Computed values

AM05 gives O substituting for N in AlN in F-43m (1 in 27) (remark: doubtful) a total magnetic moment per cell of 0.307 μB and a maximum local spin moment of 0.011 μB.
r2SCAN predicts that a substitutional selenium impurity at the iodine site in scheelite-type KO₄I (1 out of 4) has a total magnetic moment per cell of 1 μB and a maximum local spin moment of 0.214 μB.
PBEsol predicts that a substitutional germanium impurity at the bismuth site in rhombohedral perovskite BiAlO₃ (1 out of 8) has a total magnetic moment per cell of 0.998 μB and a maximum local spin moment of 0.305 μB.
PBE gives neutral lead on the iodine site (8-fold site) in Li₄PbSe₂I₂ in P4/mmm (supercell size: 36 atoms) a total magnetic moment per cell of 2.931 μB.
PBE predicts that a neutral hydrogen interstitial in ordered PbHf₀.₅Ti₀.₅O₃ in I4mm (supercell size: 30 atoms) (remark: doubtful) has a total magnetic moment per cell of 0.130 μB and a maximum local spin moment of 0.221 μB.
PBEsol predicts that a neutral palladium interstitial in EuCoPdAl₉ in P6̄m2 (supercell size: 24 atoms) has a total magnetic moment per cell of 14.13 μB and a maximum local spin moment of 6.598 μB.
PW91 predicts that a substitutional oxygen impurity at the fluorine site in double perovskite Cs₂AgInF₆ (dopant: O, 16.7%) has a total magnetic moment per cell of 0.982 μB and a maximum local spin moment of 0.366 μB.
PBE predicts that As substituting for Se in Cd2Zn2SeTe3 in R3m (1 in 4) (remark: doubtful) has a total magnetic moment per cell of 0.284 μB and a maximum local spin moment of 0.032 μB.
PBE+D3(BJ) gives a substitutional antimony impurity at the sulfur site in ordered InTe₀.₅Se₀.₂₅S₀.₂₅ in P3m1 (1 out of 4) (remark: doubtful: the moment doesn't fit the electron count, so bands are partly filled on this k-mesh) a total magnetic moment per cell of 0.555 μB and a maximum local spin moment of 0.057 μB.
PBE predicts that a neutral chlorine vacancy (6-fold site) in Li₆ZnCl₈ in Fm3̄m (supercell size: 30 atoms) has a total magnetic moment per cell of 1 μB and a maximum local spin moment of 0.023 μB.
MS2 gives a neutral germanium vacancy in hafnium germanate (HfGeO₄) in Cmmm (supercell size: 24 atoms) a total magnetic moment per cell of 4 μB and a maximum local spin moment of 0.875 μB.
r2SCAN gives a substitutional vanadium impurity at the germanium site in beta-germanium nitride (1 out of 12) a total magnetic moment per cell of 1 μB and a maximum local spin moment of 0.957 μB.
LDA gives a neutral lithium interstitial in zinc-blende germanium carbide (supercell size: 32 atoms) (remark: doubtful) a total magnetic moment per cell of 0.001 μB and a maximum local spin moment of 0.000 μB.
PBEsol gives a neutral O vacancy in MgCr2O4 in I41/amd (28-atom cell) a total magnetic moment per cell of 0.000 μB and a maximum local spin moment of 2.786 μB.
PBE gives a neutral titanium vacancy in tetragonal strontium titanate in I4/mcm (supercell size: 40 atoms) (remark: doubtful: the moment doesn't fit the electron count, so bands are partly filled on this k-mesh) a total magnetic moment per cell of 2.642 μB and a maximum local spin moment of 0.350 μB.
r2SCAN predicts that a substitutional arsenic impurity at the selenium site (6-fold site) in a sheet of ordered Sb₂Se₁.₅Te₁.₅ (1 out of 6) (remark: doubtful) has a total magnetic moment per cell of 0.332 μB and a maximum local spin moment of 0.028 μB.
HSE06 predicts that neutral nickel on the platinum site in Cu3Au-type NiPt₃ (supercell size: 32 atoms) (remark: doubtful: the k-mesh, or the interpolation on it, may be too coarse) has a total magnetic moment per cell of 20.99 μB and a maximum local spin moment of 1.559 μB.
LDA predicts that In substituting for Mn in MnCr2S4 in I41/amd (1 in 4) (remark: doubtful: the moment doesn't fit the electron count, so bands are partly filled on this k-mesh) has a total magnetic moment per cell of 9.104 μB and a maximum local spin moment of 3.758 μB.
PBEsol gives a substitutional cadmium impurity at the gallium site (site 1 of 4) in Ga₄Al₂N₃P₃ in P3m1 (1 out of 12) (remark: doubtful) a total magnetic moment per cell of 0.112 μB and a maximum local spin moment of 0.015 μB.
mBJ gives a substitutional aluminum impurity at the silicon site (site 2 of 2) in ordered Hf₀.₅Zr₀.₅SiO₄ in I4̄m2 (1 out of 6) (remark: doubtful) a total magnetic moment per cell of 1 μB and a maximum local spin moment of 0.212 μB.
WC predicts that a neutral oxygen vacancy (next to 2 Ti) in barium titanate (BaTiO₃) in Pm (30-atom supercell at -1% (001) epitaxial strain) (remark: doubtful: the moment doesn't fit the electron count, so bands are partly filled on this k-mesh) has a total magnetic moment per cell of 1.429 μB and a maximum local spin moment of 0.378 μB.
rev-vdW-DF2 predicts that a substitutional carbon impurity at the boron site in GaBS₂ in P6̄m2 (with 12.5% carbon and -1.2% equibiaxial strain parallel to (0001) in the ordered crystal's frame) (remark: doubtful: the moment doesn't fit the electron count, so bands are partly filled on this k-mesh) has a total magnetic moment per cell of 0.875 μB and a maximum local spin moment of 0.262 μB.
HSE03 gives a substitutional germanium impurity at the arsenic site (site 1 of 4) in ordered InP₀.₂As₀.₈ in R3m (dopant: Ge, 6.25%) (remark: doubtful) a total magnetic moment per cell of 0.000 μB and a maximum local spin moment of 0.000 μB.
rVV10 gives a substitutional hafnium impurity at the antimony site (site 1 of 2) in GeBi₂Sb₂Te₇ in P3m1 (1 out of 6) (remark: doubtful: the moment doesn't fit the electron count, so bands are partly filled on this k-mesh) a total magnetic moment per cell of 0.533 μB and a maximum local spin moment of 0.088 μB.